Calculated properties

formula, symmetry, case, functional, energy above the competing-phase mixture (RPBE) [meV atom⁻¹]
TcTe₇S₄O₂₇F, "P1, #1", compare: mixture, RPBE against the same mixture relaxed again, 41
Lu₂Hf₃, "Cmcm, #63", compare: mixture, RPBE against the same mixture relaxed again, 33
K₂HgSnS₄, "I-42m, #121", compare: mixture, RPBE against the same mixture relaxed again, 15
ZrRh3Au2, P-3m1, compare: mixture, RPBE against the same mixture relaxed again, 31